First-principles data

[PET-MAD-S 1.6 (machine-learned potential)] SrMgGe3 (Cmcm): V/N = 23.3 Å³ per atom
[PET-OMat-S (machine-learned potential)] tetragonal Ti3Ta2Ru4Co (P4mm) (remark: without LO-TO splitting): highest phonon wavenumber at q = 0 (without LO–TO splitting) = 323 cm-1
[MACE-MPA-0 (machine-learned potential)] LaAu4ZnAl2 (R-3m), Ga substituting for Zn, 1 in 4: ΔE_sub = 0.24 eV
[HSE] monoclinic Hg2Zn3S3Te2 (Cm): theoretical bandgap = 0.00 eV
[WC] orthorhombic BaMgAg (Pnma), Pb on the Mg site, 1 in 8: electronic DOS in a window of about ±0.4 eV centered on the Fermi energy = 0.618 states/eV per atom
[r²SCAN] Rb2CrF6 (Fm-3m), neutral Rb interstitial, 36-atom cell: electronic DOS in a window of about ±0.4 eV centered on the Fermi energy = 0.185 states/eV per atom, spin polarization near E_F = 100 %, total spin moment m_s of the cell = 9 μB, maximum local spin moment = 2.059 μB
[BLYP] rhombohedral MgSc4Ag2Zn (R-3m): electronic DOS in a window of about ±0.4 eV centered on the Fermi energy = 1.134 states/eV per atom
[HSE12s] hexagonal Ti4AuN3 (P63/mmc): electronic DOS in a window of about ±0.4 eV centered on the Fermi energy = 0.315 states/eV per atom
[r²SCAN] orthorhombic Ti5In (Cmmm), (100)-oriented surface, 8.2 Å film: surface formation energy = 1.83 J m⁻²
[LDA] tetragonal BaNb4O6 (P4/mmm), Ca on the Ba site, 1 in 4 (remark: doubtful: it includes the strain energy of another functional's geometry): ΔE_sub = 1.13 eV
[N12] trigonal Rh3Ge2 (P-3m1), Sn on the Ge site, 1 in 12 (remark: doubtful): electronic DOS in a window of about ±0.4 eV centered on the Fermi energy = 0.332 states/eV per atom
[r²SCAN] monoclinic Nb11ReAl4 (Cc), far pair (remark: doubtful: the cell, or its vacuum, may be too small for this result): energy change ΔE on forming the pair from isolated defects = -0.058 eV
[HSE] rhombohedral WPt5 (R32), neutral Pt antisite on the W site, 24-atom cell: electronic DOS in a window of about ±0.4 eV centered on the Fermi energy = 0.688 states/eV per atom
[HSE] monoclinic CaCoTeO5 (C2/c), (010)-oriented surface, 9.2 Å film: maximum local spin moment = 2.598 μB
[HSE] trigonal BaSrZn2Sn2 (P-3m1), neutral Zn antisite on the Sn site, 24-atom cell, from the pure elements (remark: doubtful: it includes the strain energy of another functional's geometry): energy of formation = 1.57 eV
[r²SCAN] orthorhombic Ca2AgN (Cmcm), neutral interstitial B, 32-atom cell: maximum host-atom displacement = 0.740 Å
[r²SCAN] scheelite-type caesium pertechnetate (I41/a), (001)-oriented surface, 13.9 Å film: E_vac − E_VBM = 7.65 eV
[GGA-PBEsol] tetragonal barium chromate(VI) (I41/a), W on the Cr site, 1 in 10 (remark: doubtful: two programs disagree under PBEsol): ΔE_sub = -1.31 eV
[HSE] orthorhombic Cd2ZnS3 (Pmn21), (100)-oriented surface, 8.0 Å film: conduction band minimum below the vacuum level = 3.79 eV
[HSE] Lu2BiO2, (101) film, about 7 Å thick (on the ordered crystal's own axes), with La for the outermost Lu (remark: doubtful): WF = 1.81 eV
[r²SCAN] LaInF6 (Fm-3m), neutral H interstitial, 32-atom cell: total spin moment m_s of the cell = 1 μB
[GGA-PBEsol] tetragonal Mg12PtIn3 (P4/mmm): electronic DOS in a window of about ±0.4 eV centered on the Fermi energy = 0.420 states/eV per atom
[HSE] monoclinic Zr3TaAl2C2 (Cm) (remark: doubtful: it includes the strain energy of another functional's geometry): ΔH_mix relative to Ta2AlC (P63/mmc) and Zr2AlC (P63/mmc) = -14.12 meV/atom
[GGA-PBEsol] tetragonal HfTiPdCu (P4mm), (110)-oriented surface, 4.5 Å film: electronic DOS in a window of about ±0.2 eV centered on the Fermi energy = 0.896 states/eV per atom